Calculated properties

According to HSE06-D3(BJ)//r2SCAN+rVV10, the etch step Br(g) → Br (on the site's own Ge), with none of the surface's bonds parted (the first reaction of Br• near the Ge-Ge dimer bond of (*Ge)2(*GeCl)GeCl) on Ge(100)-(2×1):Cl with one Cl on each dimer atom (lateral cell area of 1.28 nm²) (remark: not checked against measurements; without the halogen atom's spin-orbit coupling) has an adsorption energy before reaction (negative if bound) of -0.23 eV. According to r2SCAN+rVV10, the reaction O-InEt2* + H2O → O-InEt(OH)* + C2H6 (co-reactant's ligand exchange; following O-H* + InEt3 → O-InEt2* + C2H6; the grafted In is bonded to one O and one OH of the surface) on α-cristobalite SiO2(101) surface with 4.9 single silanol groups/nm² (periodic cell with a 1.63 nm² cross section) (remark: not checked against measurements; includes a rearrangement of the surface) has an adsorption energy before reaction (negative if bound) of -0.79 eV. At the HSE06-D3(BJ)//r2SCAN+rVV10 level, the etch step (*Si)3SiCl + HF(g) → (*Si)2SiClF + *SiH (HF breaking the Si-Si back bond) on H-Si(111) surface with each top Si atom singly terminated (periodic slab with a lateral area of 1.15 nm²) (remark: not checked against measurements) shows an adsorption energy before reaction (negative if bound) of -0.21 eV. According to r2SCAN+rVV10, the etch step (*N)2ZrF2 + HF(g) → (*N)ZrF3 + *NH (HF breaking the Zr-N back bond; once the site has reacted with 1 HF; Zr in place of the reacting Si atom; the site also has a dative bond to *NH; the site also has a dative bond to *NH2) on β-Si3N4(0001) with 6.0 NH2 and 6.0 NH per nm² (1.50 nm² cell) (remark: not checked against measurements) has an adsorption energy before reaction (negative if bound) of -0.86 eV and a reaction energy (from the separated reactants to the product) of -1.41 eV. At the rev-vdW-DF2//r2SCAN+rVV10 level, the reaction O-H* + SiCl4 → O-SiCl3* + HCl (first ligand exchange) on chlorinated α-Al2O3(0001) (terminal Cl density 5.1 nm⁻², bridging OH density 5.1 nm⁻²) (periodic cell with a 1.37 nm² cross section) (remark: not checked against measurements) shows an adsorption energy before reaction (negative if bound) of -0.23 eV, a reaction energy (from the separated reactants to the separated products) of 1.77 eV, a reaction energy (from the separated reactants to the separated products, at the best site found) of 1.56 eV, a reaction energy (from the separated reactants to the adsorbed products, before desorption) of 1.62 eV and a desorption energy of the gaseous product of 0.15 eV. According to RPBE//r2SCAN+rVV10, the ligand transfer F* + B(CH3)3 → CH3* + BF(CH3)2, which hands CH3 to a top Ga atom (originally bonded to 3 F and 2 O) on fluorinated (010)-oriented beta-phase Ga2O3, fluorine areal density 11.6×10¹⁴ cm⁻² (lateral cell area of 1.37 nm²) (remark: not checked against measurements; the surface is metastable, as it has a lower form) has an adsorption energy before reaction (negative if bound) of 0.63 eV, a reaction energy (from the separated reactants to the separated products) of -0.64 eV, a reaction energy (from the separated reactants to the adsorbed products, before desorption) of -0.45 eV and a desorption energy of the gaseous product of -0.19 eV. At the HSE06-D3(BJ)//r2SCAN+rVV10 level, the reaction PH3(g) → PH2* + H* (dissociative adsorption; PH2 goes to the Ga atom and H to the As atom) at two top atoms that face each other across a trough (bare Ga and bare As) on clean (110)-oriented GaAs surface (1.35 nm² slab cell) (remark: not checked against measurements) shows an adsorption energy before reaction (negative if bound) of -0.96 eV and a reaction energy (from the separated reactants to the product) of -0.42 eV. According to RPBE//r2SCAN+rVV10, the reaction N-AlMe(OiPr)* + N2H4 → N-Al(OiPr)(NHNH2)* + CH4 (co-reactant's ligand exchange; following N-H* + AlMe2(OiPr) → N-AlMe(OiPr)* + CH4; the grafted Al is bonded to one N and one NH2 of the surface) on AlN(10-10) surface terminated by one NH2 per top-layer Al and one H per top-layer N (0.93 nm² slab cell) (remark: not checked against measurements) has an adsorption energy before reaction (negative if bound) of 0.04 eV, a reaction energy (from the separated reactants to the separated products) of -0.91 eV, a reaction energy (from the separated reactants to the separated products, at the best site found) of -0.95 eV, a reaction energy (from the separated reactants to the adsorbed products, before desorption) of -0.74 eV and a desorption energy of the gaseous product of -0.17 eV. According to HSE06-D3(BJ)//r2SCAN+rVV10, the etch step (*C)2(*CH)CH + HCl(g) → (*C)2CHCl + *CH2 (HCl breaking the C-C dimer bond) on H-terminated diamond(100)-(2×1), one H per dimer atom (periodic slab with a lateral area of 1.01 nm²) (remark: not checked against measurements) has an adsorption energy before reaction (negative if bound) of -0.17 eV and a reaction energy (from the separated reactants to the product) of 1.44 eV. At the HSE06-D3(BJ)//r2SCAN+rVV10 level, the etch step NF3(g) → F (on 1 Si) + NF2 (on 1 Ge) (NF3 breaking its N-F bond) on bare Si0.5Ge0.5(100) with buckled dimers (p(2×2)) (periodic slab with a lateral area of 1.22 nm²) (remark: not checked against measurements; one random arrangement of the alloy) shows an adsorption energy before reaction (negative if bound) of -0.16 eV and a reaction energy (from the separated reactants to the product) of -3.90 eV. At the RPBE//r2SCAN+rVV10 level, the reaction Zn(CH3)2(g) → ZnCH3* + CH3* (dissociative adsorption; ZnCH3 goes to the P atom and CH3 to the In atom) at two top atoms that face each other across a trough (bare In and bare P) on clean (110)-oriented InP surface (1.47 nm² slab cell) (remark: not checked against measurements) shows an adsorption energy before reaction (negative if bound) of 0.31 eV and a reaction energy (from the separated reactants to the product) of -0.04 eV. At the r2SCAN+rVV10 level, the reaction O-AlMe2* + H2O → O-AlMe(OH)* + CH4 (co-reactant's ligand exchange; following O-H* + AlMe3 → O-AlMe2* + CH4; the grafted Al is bonded to one O and one OH of the surface) on amorphous HfO2 with 6.7 OH per nm² (1.19 nm² cell) (remark: not checked against measurements; one patch of a glass that a learned potential made) shows an adsorption energy before reaction (negative if bound) of -0.82 eV and a reaction energy (from the separated reactants to the separated products, at the best site found) of -2.17 eV.